Calculations on the (10-11) surface of Ir2Cu3 (R-3m) (4.6 Å film) with r²SCAN yield a work function of 4.94 eV.

Calculations on V_{Se}^0 (site 6 of 6) in a sheet of ordered Hf0.75Zr0.25S0.5Se1.5 (36-atom cell) with r²SCAN+rVV10 yield a work function of 4.82 eV.

With rev-vdW-DF2, we obtain for the (010) surface of ordered Zr0.5Ti0.5Si2 (P-1) (15.1 Å film) a work function of 4.06 eV.

Calculations on the (010) surface of CoCu7 (P21/m) (6.2 Å film) with HSE (remark: doubtful) yield a work function of 4.27 eV.

Calculations on the (100) surface of Y3Sn7 (Cmmm) (6.5 Å film) with r²SCAN yield a work function of 3.92 eV.

With GGA-PBEsol, we obtain for the (101) surface of Sc5Ni4Zn (P4/mmm) (12.4 Å film) a work function of 3.82 eV.

Calculations on the (0001) surface of Ti3AsSe3 (P63/m) (8.8 Å film) with HSEsol yield a work function of 4.50 eV.

Calculations on the (001) surface of Ti6CN2 (P42/mnm) (18.2 Å film) with GGA-PBEsol yield a work function of 3.11 eV.

With GGA-PBEsol, we obtain for the (10-10) surface of UPdSn (P63/mmc) (8.5 Å film) a work function of 4.70 eV.

Calculations on the (11-20) surface of TaMoSi2C4 (P3m1) (7.8 Å film) with r²SCAN yield a work function of 4.49 eV.

With r²SCAN, we obtain for a film, in (001) orientation, of Ca8Mg2Rh (about 13 Å thick (on the ordered crystal's own axes), with Li for the outermost Ca) a work function of 3.06 eV.

With optB88-vdW, we obtain for an isolated sheet of NbSn2S4Se2 (C2/m) (1 layer) a work function of 5.78 eV.

Calculations on the (010) surface of Ca3Ag2Ge4 (C2/m) (4.4 Å film) with r²SCAN yield a work function of 3.46 eV.

With GGA-PBEsol, we obtain for the (100) surface of Zr2Te (C2/m) (22.8 Å film) a work function of 4.05 eV.

Calculations on the (100) surface of BaCa2Au2 (I4/mmm) (9.6 Å film) with GGA-PBEsol yield a work function of 2.79 eV.

Calculations on the (001) surface of MoIr2 (I41/amd) (5.8 Å film) with r²SCAN yield a work function of 4.97 eV.